{"compound": "Cr2Mn3Al", "space_group": "P4/mmm", "method": "MACE-MPA-0 (machine-learned potential)", "remark": "without LO-TO splitting", "highest Γ-point phonon frequency [cm-1]": 271}
{"compound": "Sc4AlN5", "space_group": "I4/m", "method": "HISS+SOC", "calculated E_gap [eV]": 1.88}
{"compound": "LaScNi2Al2", "space_group": "P-3m1", "method": "hybrid DFT (HSE06)", "lowest zone-center optical phonon frequency (negative if imaginary) [cm-1]": 58.83}
{"compound": "Bi3SbS4Te2", "space_group": "Cm", "method": "HSE06+D3(BJ)", "remark": "doubtful: the cell and its end members may not have kept one structure", "formation energy referenced to the R3m phases of Bi2S2Te and Sb2S2Te [meV atom⁻¹]": -7.159}
{"compound": "BaPbSe2", "space_group": "P4/mmm", "method": "DFT-PBEsol", "second-order elastic constant C33 [GPa]": 113.0, "second-order elastic constant C44 [GPa]": 12.09, "ν (Hill average)": 0.285, "speed of sound (longitudinal, polycrystalline) [km s⁻¹]": 3.419, "S-wave velocity of the polycrystalline material [km s⁻¹]": 1.874, "Debye temperature (elastic) [K]": 196.3}
{"compound": "Ti3S2Se3Te", "space_group": "P3m1", "system": "[11-20], [1-100] shear strain component = +1.8%", "method": "r2SCAN+rVV10", "lowest zone-center optical phonon frequency (negative if imaginary) [cm-1]": 23.41}
{"compound": "delafossite CuAlO2", "space_group": "R-3m", "system": "+1% biaxial strain in the (10-10) plane", "method": "PBE0", "calculated E_gap [eV]": 4.12}
{"compound": "Ta4Cu3", "space_group": "P6/mmm", "method": "SevenNet-l3i5 (machine-learned potential)", "cell volume per atom [A^3/atom]": 15.4}
{"compound": "MgGeP2O8", "space_group": "C2/m", "system": "+1% uniaxial strain parallel to [001]", "method": "hybrid DFT (HSE06)", "calculated direct band gap [eV]": 5.665}
{"compound": "AgCuAsO4", "space_group": "I-4", "system": "+1.5% shear strain between [100] and [001]", "method": "DFT-PBEsol", "lowest zone-center optical phonon frequency (negative if imaginary) [cm-1]": 71.80}
{"compound": "BaMnSO", "space_group": "P21/m", "system": "+2% biaxial strain in the (010) plane", "method": "DFT-PBEsol", "remark": "doubtful: it relaxed to a cell whose proportions differ from the given one's by over 8%", "cell volume per atom [A^3/atom]": 19.6}
{"compound": "Cd5HgSe4Te2", "space_group": "P3m1", "method": "Stillinger-Weber (force field)", "remark": "without LO-TO splitting", "highest Γ-point phonon frequency [cm-1]": 250}